Relaxed structures from a DFT study of these cases:
- (benzene)(1,3-cyclohexadiene)ruthenium adsorbed on a full inhibitor layer of butanethiol (bound by BuSH → C4H9S* + ½ H2; 6.1 per nm²) on bare Cu(111)
- the reaction Ru(C6H6)(chd) → C12H13Ru* + H* (by C-H scission; Ru(C6H6)(chd) = (benzene)(1,3-cyclohexadiene)ruthenium) at a full inhibitor layer of butanethiol (bound by BuSH → C4H9S* + ½ H2; 6.1 per nm²) on bare Cu(111)
- the reaction [C4H9S]* + Ru(C6H6)(chd) → [C4H9S]Ru(C6H6)* + chd (Ru(C6H6)(chd) = (benzene)(1,3-cyclohexadiene)ruthenium) at a full inhibitor layer of butanethiol (bound by BuSH → C4H9S* + ½ H2; 6.1 per nm²) on bare Cu(111)
- (benzene)(1,3-cyclohexadiene)ruthenium adsorbed on a full inhibitor layer of butanethiol (bound by BuSH → C4H9S* + ½ H2; 6.1 per nm²), less one molecule per cell, on bare Cu(111)
- the reaction Ru(C6H6)(chd) → C12H13Ru* + H* (by C-H scission; Ru(C6H6)(chd) = (benzene)(1,3-cyclohexadiene)ruthenium) at a full inhibitor layer of butanethiol (bound by BuSH → C4H9S* + ½ H2; 6.1 per nm²), less one molecule per cell, on bare Cu(111)
- the reaction [C4H9S]* + Ru(C6H6)(chd) → [C4H9S]Ru(C6H6)* + chd (Ru(C6H6)(chd) = (benzene)(1,3-cyclohexadiene)ruthenium) at a full inhibitor layer of butanethiol (bound by BuSH → C4H9S* + ½ H2; 6.1 per nm²), less one molecule per cell, on bare Cu(111)

They can include metastable forms and reference structures, such as a clean host or a free molecule. Learned potentials proposed many of the starting structures, and made any amorphous part.

A slab (C32Cu108H72S8), relaxed in r2SCAN+rVV10 with the first 54 atoms held:
220
Lattice="13.0813 0 0 -6.5407 11.3288 0 0 0 27.5" pbc="T T F"
Cu 2.907 0 6
Cu 7.267 0 6
Cu 11.628 0 6
Cu 0.727 1.259 6
Cu 5.087 1.259 6
Cu 9.448 1.259 6
Cu -1.454 2.518 6
Cu 2.907 2.518 6
Cu 7.267 2.518 6
Cu 0.727 3.776 6
Cu 5.087 3.776 6
Cu 9.448 3.776 6
Cu -1.454 5.035 6
Cu 2.907 5.035 6
Cu 7.267 5.035 6
Cu -3.634 6.294 6
Cu 0.727 6.294 6
Cu 5.087 6.294 6
Cu -1.454 7.553 6
Cu 2.907 7.553 6
Cu 7.267 7.553 6
Cu -3.634 8.811 6
Cu 0.727 8.811 6
Cu 5.087 8.811 6
Cu -5.814 10.07 6
Cu -1.453 10.07 6
Cu 2.907 10.07 6
Cu 1.454 0 8.055
Cu 5.814 0 8.055
Cu 10.174 0 8.055
Cu -0.727 1.259 8.055
Cu 3.634 1.259 8.055
Cu 7.994 1.259 8.055
Cu 1.454 2.518 8.055
Cu 5.814 2.518 8.055
Cu 10.174 2.518 8.055
Cu -0.727 3.776 8.055
Cu 3.634 3.776 8.055
Cu 7.994 3.776 8.055
Cu -2.907 5.035 8.055
Cu 1.454 5.035 8.055
Cu 5.814 5.035 8.055
Cu -0.727 6.294 8.055
Cu 3.634 6.294 8.055
Cu 7.994 6.294 8.055
Cu -2.907 7.553 8.055
Cu 1.454 7.553 8.055
Cu 5.814 7.553 8.055
Cu -5.087 8.811 8.055
Cu -0.727 8.811 8.055
Cu 3.634 8.811 8.055
Cu -2.907 10.07 8.055
Cu 1.454 10.07 8.055
Cu 5.814 10.07 8.055
Cu 2.168 1.246 10.146
Cu 6.514 1.249 10.117
Cu 10.898 1.251 10.124
Cu -0.002 2.505 10.08
Cu 4.352 2.51 10.084
Cu 8.706 2.503 10.089
Cu 6.546 3.746 10.111
Cu 2.187 3.754 10.087
Cu 10.889 3.77 10.094
Cu -0.03 5.026 10.096
Cu 4.368 5.031 10.108
Cu 8.695 5.032 10.124
Cu -2.188 6.289 10.116
Cu 2.189 6.308 10.092
Cu 6.529 6.287 10.105
Cu -0.009 7.538 10.082
Cu 4.366 7.534 10.119
Cu 8.724 7.524 10.105
Cu -2.192 8.79 10.14
Cu 2.175 8.799 10.129
Cu 6.537 8.808 10.131
Cu -4.362 10.064 10.108
Cu -0.006 10.051 10.079
Cu 4.368 10.076 10.101
Cu -6.53 11.309 10.125
Cu -2.184 11.301 10.095
Cu 2.177 11.321 10.092
Cu 5.055 1.254 12.138
Cu 9.5 1.267 12.145
Cu -1.438 2.594 12.108
Cu 5.08 3.732 12.111
Cu 9.417 3.733 12.094
Cu 0.755 3.808 12.095
Cu 2.903 5.046 12.1
Cu 0.76 6.262 12.096
Cu 7.272 7.496 12.119
Cu 0.738 8.778 12.141
Cu 5.116 8.807 12.14
Cu -1.454 10.097 12.146
Cu 2.887 10.119 12.111
Cu 0.684 11.274 12.086
Cu 0.737 1.294 12.181
Cu 7.253 2.499 12.193
Cu 2.892 2.618 12.173
Cu -1.382 5.032 12.181
Cu 7.259 5.008 12.171
Cu -3.632 6.289 12.189
Cu 5.085 6.311 12.204
Cu -1.421 7.487 12.166
Cu 2.887 7.485 12.202
Cu -3.612 8.78 12.154
Cu -5.795 10.097 12.195
Cu -3.626 11.28 12.154
Cu 5.097 11.284 12.17
S 8.096 1.233 13.902
S 12.291 1.227 13.915
S 3.506 1.314 13.917
S -2.803 5.081 13.929
S 3.683 8.769 13.885
S -0.732 8.851 13.928
S 5.813 5.038 13.976
S -5.011 8.859 13.962
H 5.486 2.125 15.045
H -1.107 6.182 15.243
H 5.646 8.354 15.214
H -2.963 9.057 15.225
H 1.101 9.802 15.179
H 1.14 0.819 15.295
C 4.72 1.393 15.313
H 9.699 2.408 15.258
H 7.867 5.169 15.251
H 1.071 8.034 15.301
H 5.185 0.404 15.36
C 0.077 0.6 15.421
C 8.659 2.116 15.424
C 6.857 5.551 15.42
C -2.151 5.931 15.439
H 6.909 6.641 15.393
C 4.579 8.219 15.407
C 0.456 8.937 15.352
C -3.978 9.417 15.401
H -3.956 10.508 15.358
H 6.479 10.844 15.414
H 8.052 3.021 15.498
H -2.717 6.86 15.534
H 4.371 7.15 15.499
H 3.674 2.802 16.547
H 4.425 10.043 16.533
H 9.154 0.366 16.564
C 8.491 1.235 16.646
C 4.002 1.757 16.6
H -1.699 4.15 16.551
C 4.121 8.993 16.628
H -0.922 9.946 16.646
H 7.468 0.84 16.674
H 11.509 1.136 16.694
C -0.481 1.242 16.677
H 3.091 1.153 16.691
H -0.272 2.317 16.656
H 6.241 3.94 16.697
H 9.73 4.701 16.719
C -2.315 5.049 16.661
C 6.251 5.036 16.712
H 8.522 7.809 16.7
H -1.012 8.198 16.726
C -4.551 8.905 16.707
C -0.311 9.036 16.656
H 3.029 8.993 16.674
H 5.201 5.345 16.775
H 7.484 9.219 16.793
C 4.864 1.535 17.838
H 5.786 2.121 17.757
H -2.737 9.048 17.848
H 1.288 9.887 17.815
H 5.177 0.485 17.869
C 0.114 0.621 17.937
H 1.206 0.67 17.88
C 8.779 2.001 17.934
H 9.814 2.359 17.92
H 8.056 5.246 17.871
C 7.001 5.532 17.945
C -1.954 5.784 17.949
H -0.901 6.089 17.911
H 1.209 8.136 17.884
C 4.685 8.399 17.917
H 5.778 8.398 17.863
C 0.593 9.044 17.885
C -3.769 9.398 17.921
H -3.717 10.492 17.9
H 8.153 2.901 17.956
H 6.987 6.625 17.954
H -2.538 6.711 18.004
H 4.386 7.347 17.984
H 6.4 10.885 17.962
C 4.138 1.893 19.128
H 3.836 2.943 19.126
H 4.534 10.192 19.129
H 9.159 0.283 19.203
H 7.488 0.842 19.235
C 8.529 1.175 19.188
C -0.358 1.298 19.216
H 3.234 1.289 19.248
H -1.634 4.022 19.175
C -2.206 4.952 19.2
C 6.414 5.004 19.247
C -4.372 8.934 19.239
C -0.184 9.13 19.193
C 4.238 9.14 19.169
H -0.798 10.035 19.228
H 11.632 1.299 19.283
H -0.023 2.337 19.25
H 6.449 3.912 19.285
H 9.82 4.683 19.286
H -4.395 7.842 19.296
H -0.854 8.275 19.311
H 3.152 9.107 19.28
H 5.367 5.302 19.351
H 7.681 9.291 19.352
H 4.768 1.729 20.004
H 0.03 0.794 20.103
H 8.739 1.749 20.093
H 6.956 5.386 20.114
H -1.924 5.494 20.105
H 4.681 8.707 20.068
H 0.487 9.152 20.054
H -3.797 9.299 20.093
